DFT results

reaction Ru(CH3C(CH2)CHC(CH2)CH2)(EtCp)* → Ru(EtCp)* + CH3C(CH2)CHC(CH2)CH2* on Ru(10-15)
functional: rev-vdW-DF2
remark: this method missed its lab check
activation barrier from the adsorbed reactant: 0.15 eV

the reaction CHCHC* → CCHC* + H* on Rh(111) precovered with 2.0 CN per nm², 1.01 nm² cell
functional: r2SCAN+rVV10//rev-vdW-DF2
remark: the same calculation in rev-vdW-DF2 missed its lab check on clean surfaces' barriers; the slab's lower magnetic state isn't used
activation barrier from the adsorbed reactant: 0.84 eV
reverse activation barrier from the separately adsorbed products: 0.44 eV
energy of the transition state less that on the clean surface, both relative to the gas: 0.10 eV

the reaction CH4* → CH3* + H* on Si-terminated MnP-type RhSi(011) (axes b < a < c)
functional: optB88-vdW//rev-vdW-DF2
remark: the same calculation in rev-vdW-DF2 missed its lab check
activation barrier from the adsorbed reactant: 1.26 eV
energy of the transition state relative to the gas-phase reactant: 1.07 eV

H-transfer step from adsorbed CH₂NH to the Mo(110) surface, CH₂NH* → CH₂N* + H*
functional: r2SCAN+rVV10//rev-vdW-DF2
remark: the same calculation in rev-vdW-DF2 missed its lab check
activation barrier from the adsorbed reactant: 1.09 eV
energy of the transition state relative to the gas-phase reactant: -1.83 eV

*Al(CH₃)₂ClF → *Al(CH₃)₂Cl + *F on Al₃Ta(110) (Al-terminated)
functional: r2SCAN+rVV10//rev-vdW-DF2
remark: the same calculation in rev-vdW-DF2 missed its lab check; the barrier may be too low, as DFT didn't follow the whole path
activation barrier from the adsorbed reactant: 1.14 eV

the reaction CHC* → C2* + H* on Si-terminated IrSi(011) (axes b < a < c)
functional: optB88-vdW//rev-vdW-DF2
remark: the same calculation in rev-vdW-DF2 missed its lab check
activation barrier from the adsorbed reactant: 1.81 eV

reaction Ti(N(CH3)2)(Cp)* → Ti(N(CH3)2)* + (Cp)* on Si/Ti-terminated C54-TiSi2(131) (axes a < b < c)
functional: r2SCAN+rVV10//rev-vdW-DF2
remark: the same calculation in rev-vdW-DF2 missed its lab check; a much lower path may exist; the saddle is mainly another motion than the bond's breaking
activation barrier from the adsorbed reactant: 2.27 eV

splitting of surface-bound Mo(NH₃)(PF₃)₂ into surface-bound Mo(NH₂)(PF₃)₂ and one hydrogen adatom on the (001) face of beta-Mo₂N terminated by molybdenum and nitrogen
functional: RPBE//rev-vdW-DF2
activation barrier from the adsorbed reactant: 0.81 eV

dissociation of adsorbed SiClN(C(CH₃)(NCH(CH₃)₂))(CH(CH₃)₂) into adsorbed iPr-amd and adsorbed SiCl on Co/Si-terminated CoSi(100), iPr-amd: N,N'-diisopropylacetamidinate
functional: r2SCAN+rVV10//rev-vdW-DF2
remark: the same calculation in rev-vdW-DF2 missed its lab check; the slab's lower magnetic state isn't used
activation barrier from the adsorbed reactant: 0.14 eV

decomposition of chemisorbed or physisorbed AlH(CH₃)₂ to surface-bound Al(CH₃)₂ and H on Al/Co-terminated CoAl(110)
functional: r2SCAN+rVV10//rev-vdW-DF2
remark: the same calculation in rev-vdW-DF2 missed its lab check; it probably has a faster way to split; the slab's lower magnetic state isn't used
activation barrier from the adsorbed reactant: 0.04 eV
energy of the transition state relative to the gas-phase reactant: -2.82 eV

H-transfer step from adsorbed AlHCl₂ to the Cu(111) surface, AlHCl₂* → AlCl₂* + H*
functional: RPBE//rev-vdW-DF2
activation barrier from the adsorbed reactant: 0.01 eV
energy of the transition state relative to the gas-phase reactant: -0.61 eV

the reaction CHCHCHCCH* → CHCHCCH* + CH* on Si-terminated hexagonal MoSi2(10-11)
functional: rev-vdW-DF2
remark: this method missed its lab check
activation barrier from the adsorbed reactant: 1.35 eV

*CO₂ → *CO + *O on NiSi₂(111) (Si-terminated)
functional: rev-vdW-DF2
remark: this method missed its lab check; the top lies below the separated reactants or products
activation barrier from the adsorbed reactant: 0.68 eV
energy of the transition state relative to the gas-phase reactant: 0.41 eV

reaction Ti(C6H6)* → Ti(cyclo[CCHCHCHCHCH])* + H* on Si-terminated TiSi(210) (axes b < c < a)
functional: optB88-vdW//rev-vdW-DF2
remark: the same calculation in rev-vdW-DF2 missed its lab check; the barrier may be too low, as DFT didn't follow the whole path
activation barrier from the adsorbed reactant: 1.11 eV

elementary step CH₃CC* + * → CH₃* + C2* on Al-terminated RuAl(100)
functional: RPBE//rev-vdW-DF2
activation barrier from the adsorbed reactant: 1.29 eV

reaction Ir(acac)* → Ir(CH3C(O)CHC(CH2)O)* + H* on Al/Ir-terminated IrAl(110), acac: acetylacetonate
functional: r2SCAN+rVV10//rev-vdW-DF2
remark: the same calculation in rev-vdW-DF2 missed its lab check
activation barrier from the adsorbed reactant: 0.68 eV